Computed values

PBEsol run on alpha-quartz SiO₂(0001) slab (No. 154), t_film = 9.1 Å finished: average distance from each atom to its closest neighbor = 1.593 angstrom, film thickness t from the outermost nuclear positions = 8.160 angstrom, shortest interatomic distance = 1.521 angstrom
PBEsol run on Al₃As₂Sb(010) slab (No. 44), t_film = 18.6 Å finished: average distance from each atom to its closest neighbor = 2.486 angstrom, film thickness t from the outermost nuclear positions = 17.00 angstrom, shortest interatomic distance = 2.451 angstrom
rev-vdW-DF2 run on PbBr₂ (No. 62), 2D sheet, 3 ML finished: average distance from each atom to its closest neighbor = 3.048 angstrom, geometric thickness (center to center of the outermost atoms) = 16.58 angstrom, average interlayer spacing = 6.585 angstrom
PBEsol run on ScAlN2 (P4/mmm), (110) surface, 6.4 Å film finished: average distance from each atom to its closest neighbor = 2.066 angstrom, film thickness t from the outermost nuclear positions = 4.381 angstrom, shortest interatomic distance = 1.958 angstrom
PBE run on Pt₂B(101̄0) slab (No. 194), t_film = 10.2 Å (remark: doubtful: the cells may differ in a second way, such as a distortion that only some of them made, so their differences needn't come from the stated change) finished: average distance from each atom to its closest neighbor = 2.150 angstrom, film thickness t from the outermost nuclear positions = 9.423 angstrom, shortest interatomic distance = 2.089 angstrom
PBE run on FeB, slab cut parallel to the (001) plane, ca. 7 Å thick, outermost boron exchanged for phosphorus finished: average distance from each atom to its closest neighbor = 2.027 angstrom, geometric thickness (center to center of the outermost atoms) = 6.789 angstrom, substituent–host nearest-neighbor distance in the film = 2.203 angstrom
PBEsol run on Pb2SSe (P4mm), (110) surface, 9.2 Å film finished: average distance from each atom to its closest neighbor = 2.825 angstrom, film thickness t from the outermost nuclear positions = 5.956 angstrom, shortest interatomic distance = 2.721 angstrom
PBEsol run on Ga3As2Sb (Cc), (010) surface, 3.6 Å film finished: average distance from each atom to its closest neighbor = 2.457 angstrom, film thickness t from the outermost nuclear positions = 2.316 angstrom, shortest interatomic distance = 2.425 angstrom
PBEsol run on GaAlAs2 (Cm), (010) surface, 6.0 Å film finished: average distance from each atom to its closest neighbor = 2.453 angstrom, film thickness t from the outermost nuclear positions = 4.515 angstrom, shortest interatomic distance = 2.436 angstrom
PBEsol run on MoAl₅(101̄0) slab (No. 182), t_film = 4.2 Å finished: average distance from each atom to its closest neighbor = 2.634 angstrom, film thickness t from the outermost nuclear positions = 2.937 angstrom, shortest interatomic distance = 2.590 angstrom
PBEsol run on WMo₂(001) slab (No. 69), t_film = 13.3 Å finished: average distance from each atom to its closest neighbor = 2.667 angstrom, film thickness t from the outermost nuclear positions = 10.93 angstrom, shortest interatomic distance = 2.643 angstrom
PBE run on MgZn₂O₃(010) slab (No. 44), t_film = 14.7 Å finished: average distance from each atom to its closest neighbor = 1.961 angstrom, film thickness t from the outermost nuclear positions = 12.98 angstrom, shortest interatomic distance = 1.872 angstrom
PBE run on SnGeO4 (Pmn21), (100) surface, 9.3 Å film finished: average distance from each atom to its closest neighbor = 1.912 angstrom, film thickness t from the outermost nuclear positions = 8.361 angstrom, shortest interatomic distance = 1.788 angstrom
PBE run on RhSi(010) slab (No. 14), t_film = 6.9 Å finished: average distance from each atom to its closest neighbor = 2.383 angstrom, film thickness t from the outermost nuclear positions = 5.216 angstrom, shortest interatomic distance = 2.344 angstrom
PBE run on Al₂CO(010) slab (No. 46), t_film = 7.8 Å finished: average distance from each atom to its closest neighbor = 1.873 angstrom, film thickness t from the outermost nuclear positions = 6.588 angstrom, shortest interatomic distance = 1.798 angstrom
PBE+D3(BJ) run on ZrSnS4 (P2/m), sheet, 3 layers finished: average distance from each atom to its closest neighbor = 2.554 angstrom, geometric thickness (center to center of the outermost atoms) = 14.53 angstrom, average interlayer spacing = 5.787 angstrom
PBE+D3(BJ) run on Y₂C₂IBr (No. 8), 2D sheet, number of layers: 1 finished: average distance from each atom to its closest neighbor = 2.211 angstrom, geometric thickness (center to center of the outermost atoms) = 6.820 angstrom, length of lattice vector a = 3.811 angstrom, b-axis lattice constant = 7.067 angstrom
PBE+D3(BJ) run on 1T-HfSe2 (P-3m1), sheet, 4 layers finished: average distance from each atom to its closest neighbor = 2.668 angstrom, geometric thickness (center to center of the outermost atoms) = 21.41 angstrom, average interlayer spacing = 6.081 angstrom
PBEsol run on TaRu₂Al(110) slab (No. 123), t_film = 8.7 Å finished: average distance from each atom to its closest neighbor = 2.588 angstrom, film thickness t from the outermost nuclear positions = 6.713 angstrom, shortest interatomic distance = 2.538 angstrom
PBEsol run on Li₂ZnGeO₄(010) slab (No. 12), t_film = 5.8 Å finished: average distance from each atom to its closest neighbor = 1.874 angstrom, film thickness t from the outermost nuclear positions = 4.871 angstrom, shortest interatomic distance = 1.735 angstrom
PBEsol run on corundum-type In₂O₃(0001) slab (No. 167), t_film = 9.7 Å finished: average distance from each atom to its closest neighbor = 2.083 angstrom, film thickness t from the outermost nuclear positions = 7.376 angstrom, shortest interatomic distance = 1.994 angstrom
PBE run on zincblende GaBi(110) slab, t_film = 6.8 Å finished: average distance from each atom to its closest neighbor = 2.787 angstrom, film thickness t from the outermost nuclear positions = 5.080 angstrom, shortest interatomic distance = 2.784 angstrom
rev-vdW-DF2 run on PbTiTe₃ (No. 160), 2D sheet, number of layers: 1 finished: average distance from each atom to its closest neighbor = 2.877 angstrom, geometric thickness (center to center of the outermost atoms) = 8.136 angstrom, length of lattice vector a = 3.954 angstrom
PBEsol run on Re₂N(101̄0) slab (No. 194), t_film = 7.4 Å finished: average distance from each atom to its closest neighbor = 2.112 angstrom, film thickness t from the outermost nuclear positions = 5.510 angstrom, shortest interatomic distance = 2.097 angstrom